dissociation of adsorbed CH<sub>3</sub>OH into adsorbed CH<sub>3</sub> and adsorbed OH on Rh(211) bearing 1.7 acetylacetonate ligands per nm², 1.78 nm² cell, acac: acetylacetonate
functional: harmonic transition-state theory on r²SCAN+rVV10//rev-vdW-DF2
remark: the same calculation in rev-vdW-DF2 missed its lab check on clean surfaces' barriers; the slab's lower magnetic state isn't used
log10 of the forward rate constant in s⁻¹ (200 °C): -4.0
log10 of the forward rate constant in s⁻¹ (300 °C): -1.0
log10 of the forward rate constant in s⁻¹ (400 °C): 1.1
log10 of the backward rate constant in s⁻¹ (300 °C, per site at unit coverages): -8.9
log10 of the reaction probability per collision from the gas (300 °C, if the layer doesn't block it): -7.5

the reaction Mo(PhMe)* → Mo* + PhMe* on Mo(110)
functional: harmonic transition-state theory on RPBE//rev-vdW-DF2
remark: an adsorbate's ring lies on the surface, and has nearly left its metal
log10 of the forward rate constant in s⁻¹ (200 °C): 9.7
log10 of the forward rate constant in s⁻¹ (300 °C): 10.3
log10 of the forward rate constant in s⁻¹ (400 °C): 10.7

CHC(O)O* → CC(O)O* + H* on Ir(100)
functional: harmonic transition-state theory on RPBE//rev-vdW-DF2
log10 of the forward rate constant in s⁻¹ (200 °C): 3.2
log10 of the forward rate constant in s⁻¹ (300 °C): 5.0
log10 of the forward rate constant in s⁻¹ (400 °C): 6.3
log10 of the backward rate constant in s⁻¹ (300 °C, per site at unit coverages): 4.5

HCHO* dissociation to HCO* and H* on Ru(0001) with 1.9 preadsorbed methylcyclopentadienyl groups per nm², 1.59 nm² cell
functional: harmonic transition-state theory on r²SCAN+rVV10//rev-vdW-DF2
remark: the same calculation in rev-vdW-DF2 missed its lab check on clean surfaces' barriers
log10 of the forward rate constant in s⁻¹ (200 °C): 11.2
log10 of the forward rate constant in s⁻¹ (300 °C): 11.5
log10 of the forward rate constant in s⁻¹ (400 °C): 11.7